Computed values

Calculations on the Ir-Pt-Ni-Al compound IrPtNi2Al4 (space group R-3m) with hybrid DFT (HSE06) yield a calculated bandgap of 0.0 eV.
Calculations on the magnesium lead iodide MgPb2I6 (space group C2/m) with SCAN0 yield a calculated bandgap of 4.1 eV.
With PBEsol0, we obtain for the lanthanum aluminum chloride LaAlCl6 (space group C2) (on the lattice of YAlCl6) a calculated bandgap of 6.5 eV.
Calculations on the Ta-W-Mo compound Ta5W4Mo (space group P4/mmm) (+3% uniaxial strain along [110], other dimensions held) with hybrid DFT (HSE06) yield a calculated bandgap of 0.0 eV.
With hybrid DFT (HSE06), we obtain for the rubidium tungsten bromide Rb2WBr6 (space group Fm-3m) (on the lattice of Rb2UBr6) a calculated bandgap of 0.0 eV.
Calculations on GaAl3As2P2 (space group Pm) (-4.5% uniaxial strain along [010], other dimensions held) with HSE06@PBE yield a calculated bandgap of 1.7 eV.
With hybrid DFT (HSE06), we obtain for ZnIn3AsSe4 (space group P1) (P1 order with 39% unlike pairs) a calculated bandgap of 1.6 eV.
With RS-DDH, we obtain for the bismuth aluminum oxide BiAlO3 (space group P21/m) a calculated bandgap of 4.4 eV.
With hybrid DFT (HSE06), we obtain for the cesium lithium mercury telluride CsLiHgTe2 (space group I-4m2) a calculated bandgap of 1.5 eV.
Calculations on Fe4Ni2InGa (space group P-4m2) (on the lattice of Fe4Ni2AlGa) with PBEsol+DMFT yield a calculated bandgap of 0.0 eV.
With hybrid DFT (HSE06), we obtain for the thallium copper oxide TlCuO2 (space group P63/mmc) (+3% biaxial strain in the (0001) plane, other dimensions held) a calculated bandgap of 0.0 eV.
Calculations on CrFeIr2 (space group Pmmm) (+1% biaxial strain in the (001) plane) with DFT (r2SCAN) yield a calculated bandgap of 0.0 eV.
With DFT (r2SCAN), we obtain for HfZrI4Cl2 (space group C2) (-2% biaxial strain in the (001) plane) a calculated bandgap of 0.0 eV.
With DFT (LDA), we obtain for beta-Ga2Se3 (+2% uniaxial strain along [001], other dimensions held) a calculated bandgap of 1.0 eV. Experiment gives unstrained Ga2Se3 (β, Cc) a band gap of 1.96 eV (300 K, indirect, electroabsorption).
Calculations on the manganese zinc fluoride MnZnF4 (space group P-1) with DFT (r2SCAN) (remark: not the ground state; doubtful: two programs disagree under PBEsol) yield a calculated bandgap of 1.9 eV.
Calculations on H4MnNBr3 (space group P63) with PBEsol+DMFT (remark: not the ground state) yield a calculated bandgap of 4.3 eV.